According to DFT (r2SCAN), Sc2Co3Ga [R-3m] (+1% uniaxial strain along [1-100], other dimensions held) (remark: without LO-TO splitting) has a highest Γ-point phonon frequency of 337 cm⁻¹.

At the hybrid DFT (HSE06) level, Ag1 Au1 F6 [R-3] shows a calculated energy band gap of 1.36 eV.

At the DFT-PBEsol level, Cd2 Pb4 S3 Se3 [C2/m] ([010] axis strained uniaxially by +2.25%) shows a lowest zone-centre optic mode frequency (negative when imaginary) of -28.55 cm⁻¹.

According to DFT-PBEsol, cubic MgO2 has a formation enthalpy of -1.76 eV atom⁻¹. As measured, it has a formation enthalpy of -148.9 kcal/mol, or -2.152 eV/atom (298 K).

According to DFT (r2SCAN), Cd1 Hg1 S1 Te1 [R3m] ((10-10) biaxial strain, ε∥ = -3.6%, ε⊥ = 0) has an average in-plane normal stress (+ tensile, − compressive) of -4.374 GPa.

According to BEEF-vdW, Zr3S5Te [P3m1] (+3% uniaxial strain along [11-20]) has a cell volume per atom of 26.5 Å³/atom.

At the DFT-PBEsol level, In4 Ni2 Y1 [I4/mmm] shows a bulk resistivity at room temperature of 57.5 μΩ cm.

According to DFT-PBEsol, Hf3 O8 Sn1 [I-42m] (remark: without LO-TO splitting) has a highest Γ-point phonon frequency of 701 cm⁻¹.

According to AFQMC, B2 Mg1 S4 [I4/m] has a crystal binding energy relative to isolated atoms of 4.443 eV atom⁻¹.

At the hybrid DFT (HSE06) level, Co1 Fe1 Ni5 Pt1 [P4/mmm] shows a formation enthalpy of -0.20 eV atom⁻¹.

According to hybrid DFT (HSE06), rutile SnO2 [P42/mnm] (-0.75% biaxial strain in the (100) plane) has a calculated energy band gap of 3.02 eV. Measurements on unstrained SnO2 (rutile, P42/mnm) find a band gap of 3.7 eV (0 K).

According to M05, Cd1 Pb4 Se4 Te1 [I4/m] has a calculated minimum direct band gap of 2.017 eV.

According to DFT (r2SCAN), Ga1 Sn1 Y6 Zn4 [C2/m] has a density of 5.831 g cm⁻³, an average nearest-neighbor distance ⟨dNN⟩ of 3.010 angstrom, a lattice parameter a of 15.29 angstrom, a b-axis length of 5.083 angstrom, a cell length c of 8.802 angstrom and a cell angle beta (conventional cell) of 125.0 °.

At the DFT (r2SCAN) level, Au2SnSb [R-3m] (+0.75% biaxial strain in the (11-20) plane) shows an electronic DOS in a window of about ±0.2 eV centered on the Fermi energy of 0.452 states/eV per atom, a ⟨vF⟩ of 10.26 10⁵ m/s, an energy relative to the unstrained structure of 0.715 meV atom⁻¹ and an average in-plane normal stress (+ tensile, − compressive) of 0.622 GPa.

At the DFT (r2SCAN) level, Cu1 Ti3 [Pm-3n] shows a formation enthalpy of -0.05 eV atom⁻¹.

According to r2SCAN+D3(BJ)-ATM, ordered HgSe0.8Te0.2 [R3m] ([0001] axis strained uniaxially by +1.2%) has an energy relative to the unstrained structure of 0.743 meV atom⁻¹ and a stress along the uniaxial loading direction (positive for tension) of 0.663 GPa.

According to DFT-PBEsol, Cu3 Ir1 Mg2 [R-3m] has a bulk elastic modulus of 132 GPa.

At the GFN1-xTB (tight binding) level, S1 Ti1 [P-6m2] (remark: without LO-TO splitting) shows a highest Γ-point phonon frequency of 290 cm⁻¹.

According to DFT-PBEsol, C1 Si4 Sn1 [Imm2] (at a pressure of 12 GPa) has an electronic DOS in a window of about ±0.2 eV centered on the Fermi energy of 0.221 states/eV per atom.

According to BEEF-vdW, Mo2 Ta1 Ti1 [C2/m] has an electronic DOS in a window of about ±0.2 eV centered on the Fermi energy of 1.156 states/eV per atom and a ⟨vF⟩ of 4.355 10⁵ m/s.

At the PBEsol+DMFT level, Al1 Ni1 Pt1 Zn1 [I-4m2] shows a max. long-lived d moment (PM state) of 0.049 μB, a largest equal-time local magnetic moment of any d shell of 0.946 μB and a quasiparticle mass renormalization of 1.155.

According to HSEsol, 4Hb-TaS2 ((0001) in-plane biaxial strain of -1%) has an electronic DOS in a window of about ±0.4 eV centered on the Fermi energy of 0.421 states/eV per atom.

According to PBEsol+SOC, Co1 Fe2 Ni3 [P2/m] has an electronic DOS in a window of about ±0.2 eV centered on the Fermi energy of 0.794 states/eV per atom, a largest on-site spin moment of 2.649 μB and a maximum absolute local orbital moment of 0.075 μB.

At the DFT (r2SCAN) level, Al2CS [I-42d] shows a formation enthalpy of -0.76 eV atom⁻¹.